When holes in the valence band of ordered CdTe₀.₅Se₀.₅ (No. 160) is calculated with r²SCAN + spin-orbit coupling (remark: The undoped crystal's own electrons and holes change the coefficient by 10 μV/K or more up to 10¹⁸ per cm³ at 600 K and up to 10¹⁹ at 900 K, and the second set's often at heavier doping and lower temperature too. Those values, of which some even have their sign reversed, hang on the gap, and on giving electrons and holes the same relaxation time. r2SCAN usually makes a gap too narrow. HSE06 gives these bands a gap of 0.77 eV), the absolute Seebeck coefficient S(T = 900 K) at doping level N = 1e+18 cm⁻³ is -61 μV K⁻¹, the absolute Seebeck coefficient S(T = 900 K) at doping level N = 1e+19 cm⁻³ is 332 μV K⁻¹, the absolute Seebeck coefficient S(T = 900 K) at doping level N = 1e+20 cm⁻³ is 203 μV K⁻¹ and the absolute Seebeck coefficient S(T = 900 K) at doping level N = 1e+21 cm⁻³ is 80 μV K⁻¹.
When Hf₂N₂Se (No. 194) (T = 300 K) is calculated with r²SCAN, the median speed of heat-carrying phonons along the highest-κ direction is 1.7 km/s and the κ-weighted median phonon lifetime for transport along the most conductive direction is 17 ps.
We ran r²SCAN on B₂Bi₄O₉ (No. 14) and found that its Bi RMS displacement per axis at 0 K is 0.032 Å, its B RMS displacement per axis at 0 K is 0.056 Å and its O RMS displacement per axis at 0 K is 0.063 Å.
When lanthanum triiodide (No. 63) is calculated with r²SCAN+rVV10, the La RMS displacement per axis at 298 K is 0.119 Å and the I RMS displacement per axis at 298 K is 0.129 Å.
We ran r²SCAN + spin-orbit coupling on holes in KNaTe (Pnma) and found that its maximum power factor per unit relaxation time (PF/τ) at 300 K is 6.6 ×10¹⁰ W/(m K² s), its maximum power factor per unit relaxation time (PF/τ) at 600 K is 14 ×10¹⁰ W/(m K² s) and its maximum power factor per unit relaxation time (PF/τ) at 900 K is 18 ×10¹⁰ W/(m K² s).
We ran HSE06 + spin-orbit coupling on n-type carriers in AgAs₂LaZn (No. 156) and found that its peak τ-scaled power factor σS²/τ at 300 K under the constraint abs(S) ≥ 100 μV K⁻¹ is 13 ×10¹⁰ W/(m K² s).
We ran HSE06 + spin-orbit coupling on P₄Sr₅ (No. 64) and found that its intrinsic Seebeck coefficient along the a axis at 900 K is 7 μV K⁻¹, its intrinsic Seebeck coefficient along the b axis at 900 K is -124 μV K⁻¹ and its Seebeck coefficient along c at zero doping and T = 900 K is 104 μV K⁻¹.
When O₂SeSm₂ (No. 164) (T = 300 K) is calculated with r²SCAN, the κ_lat is 13 W/mK, the lattice thermal conductivity κ_l in the absence of isotopic disorder is 15 W/mK, the phonon thermal conductivity for a grain size of 100 nm is 8.4 W/mK, the lattice contribution to the thermal diffusivity is 6.9 mm²/s, the C_V/V is 1.94 MJ/(m³ K) and the heat-capacity-weighted anharmonic phonon linewidth as a percentage of frequency is 1.2.
We ran r²SCAN on NaSr3BiO6 (R-3c) (at 300 K) and found that its κ_lat is 3.6 W/mK, its lattice thermal conductivity κ_l in the absence of isotopic disorder is 3.6 W/mK, its phonon thermal conductivity for a grain size of 100 nm is 2.6 W/mK, its lattice contribution to the thermal diffusivity is 1.6 mm²/s, its C_V/V is 2.32 MJ/(m³ K) and its heat-capacity-weighted anharmonic phonon linewidth as a percentage of frequency is 2.9.
When holes in the valence band of CaCuTe₃Y (No. 11) is calculated with r²SCAN + spin-orbit coupling (remark: The undoped crystal's own electrons and holes change the coefficient by 10 μV/K or more up to 10¹⁸ per cm³ at 600 K and up to 10¹⁹ at 900 K, and the second set's often at heavier doping and lower temperature too. Those values, of which some even have their sign reversed, hang on the gap, and on giving electrons and holes the same relaxation time. r2SCAN usually makes a gap too narrow. HSE06 gives these bands a gap of 0.91 eV), the absolute Seebeck coefficient S(T = 600 K) at doping level N = 1e+18 cm⁻³ is 356 μV K⁻¹, the absolute Seebeck coefficient S(T = 600 K) at doping level N = 1e+19 cm⁻³ is 381 μV K⁻¹, the absolute Seebeck coefficient S(T = 600 K) at doping level N = 1e+20 cm⁻³ is 198 μV K⁻¹ and the absolute Seebeck coefficient S(T = 600 K) at doping level N = 1e+21 cm⁻³ is 48 μV K⁻¹.
We ran HSE06 on Ba₄C₃Cs₃F₅O₉ (No. 186) and found that its ε_inf is 2.47, its refraction index is 1.57, its optical birefringence is 0.020, its normal-incidence reflectivity from ε_∞ is 0.049 and its electronic polarizability is 34.4 Å³ per formula unit.
When Cu₂MnS₄Si (No. 121) (T = 600 K) is calculated with r²SCAN, the median free path of the heat carriers is 56 nm, the v_median of heat-carrying phonons is 2.7 km/s and the median lifetime of heat-carrying phonons is 16 ps.